First-principles data

tetragonal Ni2HfSi2(100) (I4/mmm, No. 139), thickness t = 3.7 Å by DFT (r2SCAN) → mean distance to the nearest neighbour 2.308 Å, distance between the film's outermost nuclei 2.379 Å, shortest distance between two atoms 2.216 Å
Rb2AgCl7 (C2/m), neutral Rb vacancy, 40-atom cell, from the pure elements by DFT (r2SCAN) → formation energy 5.8 eV
tetragonal CuNi(001) (I4_1/amd, No. 141), thickness t = 5.2 Å by hybrid DFT (HSE06) → net magnetic moment 0.4 μB/atom
Fe3Ir13 (Amm2) by r2SCAN+rVV10 → density of states within about 0.4 eV of the Fermi level 0.872 states/eV per atom, spin polarisation near the Fermi level 2.39 %, largest spin moment on one atom 3.250 μB
trigonal MoTi2HfN4 (P-3m1, No. 164) by DFT (PBEsol) → density of states within about 0.4 eV of the Fermi level 0.486 states/eV per atom
trigonal HfLaSbO6 (P312, No. 149) by TM → mean electron effective mass 0.50 m_e
tetragonal CuNb4Si (P4/mcc, No. 124) by DFT (PBEsol) → density of states within about 0.4 eV of the Fermi level 0.872 states/eV per atom
tetragonal PtNb2 (I4/mcm, No. 140) by DFT (r2SCAN) → formation energy -0.5 eV/atom
Ag2BaGe2, (100) slab, ~9 Å thick, outermost Ag replaced by Cu by hybrid DFT (HSE06) → density of states within about 0.2 eV of the Fermi level 0.341 states/eV per atom
monoclinic Zn2CdMgTe4 (Pm, No. 6), As_Te center (next to 1 Cd, 2 Mg and 1 Zn), As doping level: 12.5% by hybrid DFT (HSE06) (remark: doubtful) → net spin moment of the cell 0.000 μB, largest spin moment on one atom 0.000 μB
rhombohedral Bi2Se3, Be_Bi center, 1 out of 14 by r2SCAN+D3(BJ) → substitution energy 0.7 eV
triclinic Zn3Cd3S4Se2 (P1, No. 1), Se_i^0 center, 36-atom cell, μi = μi(pure element) by r2SCAN+rVV10 (remark: doubtful: it includes the strain energy of another functional's geometry) → formation energy 1.5 eV